Simulation summary

With r2SCAN with half a core hole, we obtain for the mean spectrum of 56 random O atoms in amorphous In-Ga-Zn-O (In:Ga:Zn = 10:1:1) (pristine structure, 1 eV smearing, energy scale set by matching the ZnO peak to experiment) (remark: such values missed their lab check; a learned potential made the glass) a rising-edge energy at 0.25 Mb in the O K-edge absorption spectrum of 531.30 eV, an O K-edge XAS intensity-weighted average energy (IWAE, 528–548 eV) of 538.45 eV, an O K-edge XAS peak position (1st of 2 peaks) of 533.5 eV and an energy position of oxygen K-edge XANES peak 2 of 2 of 538.2 eV.

With transition-state theory with Eckart tunneling on CCSD(T)//ωB97X-D3(BJ), we obtain for the ligand redistribution Ti(CH3)Cl3(g) + AlCl3(g) → TiCl4(g) + Al(CH3)Cl2(g) (remark: not checked against measurements; overstated, as the saddle lies below the reactants; its basis overbinds saddles with such heavy atoms, so the barrier is probably too low) a log10 of the bimolecular rate constant in cm³/(molecule·s) at 100 °C (high-pressure limit) of -15.6, a log10 of the bimolecular rate constant in cm³/(molecule·s) at 200 °C (high-pressure limit) of -15.5, a log10 of the bimolecular rate constant in cm³/(molecule·s) at 300 °C (high-pressure limit) of -15.4 and a log10 of the bimolecular rate constant in cm³/(molecule·s) at 400 °C (high-pressure limit) of -15.3.

With DFT-r2SCAN, we obtain for an extra O atom in amorphous Ti35Si22N43 (mean over cells) (remark: not checked against measurements; a most stable site has a host atom moved to another place, and a lower one may have been missed; a site's energy may be too low, if the glass itself settled; a cell of the glass isn't fully settled; a learned potential made the glass) a zero-point correction to the solution energy at the most stable site (from triplet O2 gas) of 0.04 eV.

With binary-encounter-Bethe (BEB) theory on G0W0 levels//ωB97X-D3(BJ), we obtain for gaseous Co(SiH3)(CO)4 (name: tetracarbonyl(silyl)cobalt) (remark: not checked against measurements) a maximum total electron ionization cross section σ_max of 19.2 Å² and an electron impact energy at maximum σ_ion of 94 eV.

With ωB97M-V//ωB97X-D3(BJ), we obtain for the gas-phase protolysis Al(C2H5)3 + PH3 → Al(C2H5)2(PH2) + C2H6 a reaction enthalpy ΔH_r (298 K) of -57.4 kJ/mol, a reaction Gibbs energy Δ_rG at 100 °C and 1 bar of -59.3 kJ/mol, a reaction Gibbs energy Δ_rG at 200 °C and 1 bar of -60.3 kJ/mol, a reaction Gibbs energy Δ_rG at 300 °C and 1 bar of -61.4 kJ/mol and a reaction Gibbs energy Δ_rG at 400 °C and 1 bar of -62.4 kJ/mol.

Calculations on the gas-phase protolysis Si(CH3)3(N(CH3)2) + CH3C(O)OH → Si(CH3)2(N(CH3)2)(OC(CH3)(O)) + CH4 with r2SCAN-D4//ωB97X-D3(BJ) yield a reaction enthalpy ΔH_r (298 K) of -120.5 kJ/mol.

Calculations on a gallium-for-silicon substitution neighboring a boron-for-carbon substitution in 4H-silicon carbide in P6_3mc (ground-state configuration in each charge state) with DFT-HSE06 (remark: not checked against measurements) yield a P_min (q = 0), lowest principal value of the elastic dipole tensor P_ij (P > 0 for expansion) of 4.0 eV, a second-largest principal component of the elastic dipole tensor for charge state 0 (positive if the defect expands the lattice) of 17.1 eV and a P_1 in the 0 charge state (elastic dipole principal values ordered P_1 ≥ P_2 ≥ P_3, positive for dilatation of the crystal) of 18.1 eV.

With HSE06 on r2SCAN geometries, we obtain for Si3Ge (space group P-4m2) in which V replaces 6.25% of the Ge atoms (7.5×10²⁰ cm⁻³) (non-SOC calculation, ordered alloy host at its undoped r2SCAN lattice constants, periodic neutral impurity array) (remark: not checked against measurements) a mean energy of the third-lowest minority-spin V d level in the conduction band (above the valence band edge) of 2.50 eV, a bottom of the third-lowest minority-spin V d level in the conduction band (above the valence band edge) of 2.47 eV, a top of the third-lowest minority-spin V d level in the conduction band (above the valence band edge) of 2.57 eV, a filling of the third-lowest minority-spin V d level in the conduction band of 0.0 % and a share on V of the third-lowest minority-spin V d level in the conduction band of 44 %.

Calculations on Sn–O scission by 2 HF(aq) in the Sn(OH)3-OSn(OH)3 cluster representing SnO2 (3 extra explicit H2O, [preassociated etchant] = 1 M, via initial coordination of the entering group to the metal) with LC-ωPBE-D3(BJ)/SMD//B3LYP-D4 (remark: this method missed its lab check; includes the metal's uptake of water; the metal may hold too few waters; forms with a further bridge, which can be much lower, were left out) yield a free energy of the product complex with respect to the isolated reactants at 25 °C of -129.8 kJ/mol.

Calculations on the ligand redistribution SnH2(CH3)2(g) + SiH4(g) → SnH3(CH3)(g) + SiH3CH3(g) with ωB97M-V//ωB97X-D3(BJ) (remark: not checked against measurements) yield a reaction enthalpy ΔH_r (298 K) of -18.6 kJ/mol, a reaction Gibbs energy Δ_rG at 100 °C and 1 bar of -20.6 kJ/mol, a reaction Gibbs energy Δ_rG at 200 °C and 1 bar of -21.5 kJ/mol, a reaction Gibbs energy Δ_rG at 300 °C and 1 bar of -22.4 kJ/mol and a reaction Gibbs energy Δ_rG at 400 °C and 1 bar of -23.4 kJ/mol.

With HSE06 ΔSCF on r2SCAN+rVV10 geometries, we obtain for an O atom (in C4H10AlO; bonded to C and Al; accepting an H bond from O) of the adsorbed product of the step O-H* + AlMe2(OiPr) → O-AlMe(OiPr)* + CH4 on hydroxylated α-Al2O3(0001) (15.3 bridging OH/nm²) (coverage 0.73 × 10¹⁴ cm⁻²) (remark: its lab check passed, but had no case like this; the product may have lower forms) an oxygen 1s core-electron binding energy shift (ΔCEBE) from the same level in the substrate of 0.40 eV.

With PBEsol ΔSCF on HSE06 geometries, we obtain for an O atom (bonded to 3 Hf at 1.99 to 2.14 Å; 2.2 Å from the defect's centre; 5.0 Å into the amorphous HfO2 from the other interface) at interstitial H (charge -1; 5.2 Å into the amorphous HfO2 from the interface) in a stack of a-HfO2/a-SiO2 stack (remark: atoms' shifts narrowly missed their lab check; one small model of the interface; includes a wider rearrangement of the stack) an O 1s binding energy shift with respect to the same atom without the defect of -0.14 eV, an initial-state contribution to the O 1s core-level shift relative to the same atom without the defect of -0.17 eV and an O 1s chemical shift due to final-state effects, relative to the same atom in the defect-free system of 0.03 eV.

With DFT-HSE06, we obtain for a germanium-for-yttrium substitution neighboring a calcium-for-yttrium substitution in cubic yttrium(III) oxide in Ia-3 (ground-state configuration in each charge state) (remark: the supercell may bias an open shell's anisotropy; not checked against measurements) an algebraically smallest eigenvalue of P_ij, the elastic dipole tensor, in the +1 charge state with E_F at the valence-band edge (positive if the crystal expands) of -7.2 eV, an intermediate principal component of the defect elastic dipole in charge state +1, Fermi energy at the valence-band maximum, positive for a defect that expands the host of -5.9 eV and a largest principal elastic dipole component, q = +1, Fermi level referenced to and set at the VBM (positive sign for lattice dilation) of -2.4 eV.

Calculations on the gold interstitial in 2H-molybdenum diselenide (growth conditions chosen to minimise the dopant's formation energy, Au chemical potential 0 eV referenced to the element) with r2SCAN+rVV10 with HSE06 band edges (remark: a lower state may be missing; not checked against measurements) yield an E_form at the VBM (q = +1) of 1.87 eV, an E_form at the VBM (q = 0) of 2.91 eV and a formation energy with the Fermi level at midgap of 2.56 eV.

With rev-vdW-DF2, we obtain for N2 adsorbed on the Al/Ru-terminated RuAl(110) surface a change in zero-point energy upon adsorption of 0.06 eV, a net charge of the adsorbed species by Bader analysis of -0.27 e, a ΔΦ upon adsorption (1 adsorbate per 1.01 nm²) of 0.18 eV and an upper end of the adsorbate's harmonic vibrational spectrum of 2129 cm-1.

With LAK on r2SCAN geometries, we obtain for an O atom (bonded to 2 Ga and 1 Zn; 3.28 Å from the defect) at an O vacancy holding one H (charge -1; as H on metal; the missing O was bonded to 3 Ga; nearest metals Ga at 1.8 Å, Ga at 1.8 Å, Ga at 1.9 Å, Zn at 3.6 Å and Ga at 3.6 Å) in amorphous oxide of Ga and Zn in the atomic ratio 5:1 (remark: such values missed their lab check; a learned potential made the glass; metals trap two of the electrons) a ¹⁷O NMR quadrupolar coupling parameter C_Q of 4.08 MHz.

Calculations on the reactant complex of the gas-phase oxidative addition Pt(CH3)2 + H2S → PtH(CH3)2(SH) (singlet) with ωB97M-V//ωB97X-D3(BJ) (remark: not checked against measurements) yield a relative enthalpy ΔH at 298 K (isolated reactants taken as zero) of -77.6 kJ/mol.

Calculations on the step CH3C(CH)CH3* → CH3CCH3* + CH* on the tetragonal polymorph of MoSi2, (110) facet, Mo/Si-terminated with RPBE//rev-vdW-DF2 (remark: the barrier may be too low, as DFT didn't follow the whole path) yield an intrinsic activation energy of the surface step, from the adsorbed reactant of 0.56 eV.

With ωB97M-V/SMD//B3LYP-D4, we obtain for the aqueous hydrolysis by water of the Sc-O bond in the scandium silicate cluster model Sc(OH)2(H2O)-OSi(OH)3 (hydrolysis in pure H₂O, 3 explicit waters in addition to the reactants) (remark: this method missed its lab check; the metal has fewer neighbors than in many solids, so may react far more easily than its film; the metal may hold too few waters; ωB97M-V's barriers on metals are below measured ones; forms with a further bridge, which can be much lower, were left out) a ΔG‡ component at 25 °C from the electronic energy in vacuum of -27.4 kJ/mol, an implicit solvation term in ΔG‡ (25 °C) of 74.7 kJ/mol, a zero-point correction to the Gibbs free energy barrier at 25 °C of 0.1 kJ/mol, a thermal enthalpy part of the Gibbs energy barrier at 25 °C of -6.3 kJ/mol and a ΔG‡ − ΔH‡ at 25 °C (entropic term, −TΔS‡) of 14.0 kJ/mol.

With r2SCAN+rVV10, we obtain for polar orthorhombic (space group No. 29) HfO2 co-substituted with Y (12.5% of cation sites) and Ti (6.25% of cation sites) plus compensating O-site vacancies (3.12% of O sites) (stress-free boundary conditions, one quasirandom Hf26Y4Ti2O62 simulation cell, whole-cell polarization switching that swaps polar and spacer layers) (remark: this method missed its lab check; the polar phase is strongly distorted; real films switch at far lower fields) an intrinsic coercive field for forward switching, from the steepest slope of the energy path of 13.5 MV/cm and an intrinsic switching field from the maximum slope of the energy path, backward of 5.1 MV/cm.

Calculations on the reaction Ga(C2H5)3(g) + H* → Ga(C2H5)2* + C2H6(g) (exchange with a surface group; the molecule's C atom bonds to the surface group's H atom, and the rest of the molecule stays on the surface) at a surface N adatom on AlN(0001)-(2×2):H with N adatoms (surface cell area 1.00 nm²) with r2SCAN+rVV10 (remark: not checked against measurements; a higher saddle may lie on the way; a lower path may exist; the saddle covers only a later part of the step; the saddle covers only part of the step) yield a reverse activation energy from the adsorbed products of 0.71 eV.

With DFT-HSE06, we obtain for a missing oxygen atom in rutile titania in P4_2/mnm (net spin moment: 1 μB for charge +1, 2 μB for charge 0) (remark: depends on the cell's size) a (0/+) charge transition level above the VBM of 3.18 eV and a (0/+) charge transition level below the CBM of 0.24 eV.

With DFT-HSE06, we obtain for the calcium interstitial in sinoite (disilicon dinitride oxide) (at the lowest point of the migration energy curve) (remark: not checked against measurements) a trace of the relaxation volume tensor for q = +2, E_F at the VBM of 0.7 Å³ and a relaxation volume in charge state +2 with the Fermi level at the conduction band minimum of 19.3 Å³.

With harmonic transition-state theory on RPBE//rev-vdW-DF2, we obtain for the reaction Zr(N(CH3)2)3(Cp)* → Zr(N(CH3)2)3* + (Cp)* on Si-terminated ZrSi2(021) (axes c < a < b) (remark: the path may rise further; only an estimate, as no saddle converged; the reactant is unbound in this method, so this means little) a base-10 logarithm of the forward reaction rate constant in s⁻¹ at 200 °C of 4.6, a base-10 logarithm of the forward reaction rate constant in s⁻¹ at 300 °C of 6.3 and a base-10 logarithm of the forward reaction rate constant in s⁻¹ at 400 °C of 7.5.

With r2SCAN-D4//ωB97X-D3(BJ), we obtain for the gas-phase dissociative ionization e⁻ + Mn(iPr-amd)2 → Mn(iPr-amd) + iPr-amd⁺ (rearranged) + 2 e⁻ (iPr-amd: N,N'-diisopropylacetamidinato) (remark: not checked against measurements) a 0 K thermochemical threshold energy of 9.56 eV.

With DFT-r2SCAN, we obtain for a missing sulfur atom neighboring a nitrogen-for-sulfur substitution in 2H-molybdenum(IV) sulfide in P6_3/mmc (2H polytype, at the measured lattice, charge 0, Cs but nearly C3v symmetry, local vibrational mode: the 3rd highest of 3) (remark: may lie within the host's longitudinal optical band) a proportion of the vibrational mode's kinetic energy localised on the nitrogen of the defect of 0.51, a fraction of the mode's kinetic energy on a Mo atom 1.93 Å from the defect's N atom (largest fraction among 3 such atoms) of 0.10, a mode KE fraction on one Mo at 1.93 Å from defect N (2nd highest of 3 values) of 0.09, a 3rd largest fractional contribution to the mode kinetic energy among the 3 Mo neighbors 1.93 Å away from the N of the defect of 0.08 and an angle between the c axis and the displacement of the defect N atom of 4 deg.

With PBEsol (partly with r2SCAN force constants) + T-matrix and Boltzmann transport, we obtain for a lead-for-gallium substitution in indium gallium zinc oxide (ZnInGaO4) in R3m (ordered approximant, 1e20 defects/cc, each with charge +1, excl. free-carrier scattering, directional avg.) (remark: the same calculation in r2SCAN missed its lab check on dopants that give free carriers; the real, disordered material conducts heat much less well) a phonon thermal conductivity at room temperature with the defect's mass mismatch but unchanged force constants of 18.9 W/m·K.

With r2SCAN-D4/SMD//B3LYP-D4 with 12 explicit outer waters, we obtain for the aqueous reduction reaction [Cu(C2H4NO2)(H2O)3]⁺ + e⁻ ⟶ [Cu(C2H4NO2)(H2O)] + 2 H2O (ligand, in any protonation state: acetohydroxamate) (remark: the method's mean absolute error on like measurements is 0.30 V) a standard-state reduction potential referenced to SHE of -0.10 V.

Calculations on defective BaZrO3 in the perovskite structure with 1 O vacancy and 2 Zr-site Ga per 8 f.u. (lowest-energy arrangement found, fully relaxed cell, space group Amm2, pseudocubic a ≤ b ≤ c) with r2SCAN+rVV10 (remark: not checked against measurements; its symmetry isn't settled) yield a lattice parameter a of 4.126 Å, a unit-cell dimension b of 4.126 Å, a lattice constant c of 4.189 Å, a cell volume divided by the number of formula units of 71.33 Å³ and a ⟨B–X–B⟩ angle (B = octahedral cation, X = bridging anion) of 175.6 deg.

With r2SCAN on HSE06 geometries, we obtain for a missing oxygen atom neighboring a carbon-for-oxygen substitution in hafnium dioxide (HfO2) in Pca2_1 (charge +3, spin 1/2, on the O site with 3 Hf at a mean 2.10 Å and the O site with 4 Hf at a mean 2.18 Å, about C1 symmetry, nucleus: Hf with 6 O at 2.03 to 2.22 Å and 1 C at 2.32 Å, 2.32 Å from the atom with the most spin) (remark: the electron may be partly the host's own; the isotropic part lacks core polarization) a ¹⁷⁷Hf isotropic hyperfine parameter a_iso of -13.6 MHz and a ¹⁷⁷Hf anisotropic hyperfine parameter b (A∥ = a + 2b) of 2.17 MHz.

Calculations on an O atom (bonded to 4 In; 2.97 Å from the defect) at an O vacancy holding two H (charge +2; as one H on metal and a hydroxyl; the missing O was bonded to 2 In and 1 Ga; nearest metals Ga at 1.9 Å, In at 2.2 Å, In at 2.2 Å, In at 3.4 Å and In at 3.7 Å) in amorphous oxide of In and Ga in the atomic ratio 2:1 with DFT-r2SCAN (remark: such values missed their lab check; a learned potential made the glass) yield a ¹⁷O NMR quadrupolar coupling parameter C_Q of -1.80 MHz and an EFG asymmetry parameter η of 0.67.

Calculations on the breaking of the Mo-O bond in a cluster model of MoO3, MoO2(OH)-OMoO2OH, by aqueous H2O2 along a pathway that preserves the latter's O-O bond (3 extra explicit H2O, [etchant] = 1 M, incoming ligand coordinates to the metal first) with LC-ωPBE-D3(BJ)/SMD//B3LYP-D4 (remark: this method missed its lab check; includes the metal's uptake of water; the metal may hold too few waters; forms with a further bridge, which can be much lower, were left out) yield a ΔG of the reactant complex vs. separated reactants (25 °C) of 1.0 kJ/mol, a Gibbs free energy of the first transition state (Mo-O bond formation) relative to the separated reactants at 25 °C of 21.5 kJ/mol, a ΔG for forming the first intermediate, with the bond unbroken and a new non-water ligand on the metal, from the separate reactants at 25 °C of 5.4 kJ/mol, a ΔG of the second intermediate vs. separated reactants (bond intact, new ligand other than H2O on the metal, 25 °C) of -14.1 kJ/mol and a ΔG‡ for H transfer via TS3 measured from the separated reactants at 25 °C of 20.2 kJ/mol.